Calculated properties

According to PET-MAD-S 1.6 (machine-learned potential), La2SiGe [P21/m] has an energy of mixing from LaGe and LaSi in the Cmcm structure of 11.21 meV/atom.